First-principles data

| formula | symmetry | case | method | remark | result |
|---|---|---|---|---|---|
| MgHf<sub>2</sub>O<sub>5</sub> | Cmc2<sub>1</sub> | neutral Hf-on-Mg antisite, 32-atom simulation cell | DFT-HSE06 | - | calculated widest band gap in the vicinity of the Fermi level 4.450 eV; calculated ε(lowest unoccupied) − ε(highest occupied) 1.496 eV |
| Ru<sub>4</sub>Ni(010) surface | Immm | 5.5 Å thick film | DFT (LDA) | - | electronic density of states near the Fermi level (within about 0.2 eV) 1.671 states/eV per atom |
| Chevrel-phase Mo<sub>3</sub>S<sub>4</sub> | - | In substitutional on Mo, 1-in-12 replacement | BLYP | doubtful: it includes the strain energy of another functional's geometry | substitution energy E<sub>sub</sub> 2.2 eV |
| HfWO<sub>4</sub>(110) surface | I4<sub>1</sub>md | 7.2 Å thick film | WC | doubtful: it includes the strain energy of another functional's geometry | γ<sub>surf</sub> 1.4 J m-2 |
| Cs<sub>2</sub>NiCl<sub>5</sub>(100) surface | I4mm | 14.4 Å thick film | DFT-HSE06 | - | conduction band minimum below the vacuum level 5.6 eV |
| WVO<sub>4</sub> | P-42<sub>1</sub>m | Nb substitutional on W, 12.5% Nb substitution | DFT-PBEsol | doubtful: the cells may be in different spin or electronic states, so their differences needn't come from the stated change | net magnetic moment of the simulation cell (spin only) 4.056 μB |
| KAuSe | Cmcm | - | DFT-HSE06 | - | calculated band gap E<sub>g</sub> 2.8 eV |
| SrThBr<sub>6</sub> | Pmma | isolated sheet, thickness 1 layer | HISS | - | calculated band gap E<sub>g</sub> 4.3 eV |
| ordered InSe<sub>0.75</sub>S<sub>0.25</sub> | Imm2 | neutral In-on-Se antisite (site 1 of 3), 32-atom supercell, elemental reference states | rVV10 | - | E<sub>form</sub> 2.1 eV |
| Y<sub>4</sub>ZrN<sub>5</sub> | I4/m | neutral Y vacancy, 30-atom supercell, elemental reference states | r²SCAN+SOC | doubtful: it includes the strain energy of another functional's geometry | E<sub>form</sub> 4.7 eV |
| molybdenum diarsenide (MoAs<sub>2</sub>) | C2/m | (110) surface, 9.1 Å thick film | DFT-r2SCAN | - | mean nearest-neighbour (NN) spacing 2.531 Å; z<sub>max</sub> − z<sub>min</sub> of the slab's atomic positions 8.326 Å; separation of the closest pair of atoms 2.430 Å |
| potassium hexabromoiridate(IV) (K<sub>2</sub>IrBr<sub>6</sub>) | Fm-3m | (111) surface, 17.6 Å thick film | DFT (LDA) | - | electronic density of states near the Fermi level (within about 0.2 eV) 0.965 states/eV per atom |
| Ti<sub>4</sub>As<sub>3</sub> | I-43d | neutral Ti-on-As antisite, As-rich environment, 28 atoms per supercell | DFT-PBEsol | - | E<sub>form</sub> 5.1 eV |
| BiMnSe<sub>3</sub>(100) surface | P2<sub>1</sub>/m | 12.0 Å thick film | DFT-HSE06 | - | electron work function 5.1 eV |
| Ag<sub>2</sub>V<sub>3</sub>S<sub>6</sub>Se(10-10) surface | P-62m | 14.1 Å thick film | DFT-r2SCAN | - | mean nearest-neighbour (NN) spacing 2.347 Å; z<sub>max</sub> − z<sub>min</sub> of the slab's atomic positions 12.95 Å; separation of the closest pair of atoms 2.179 Å |
| Ag<sub>9</sub>Cu(100) surface | C2/m | 9.9 Å thick film | r²SCAN+D3(BJ)-ATM | - | electron work function 4.2 eV |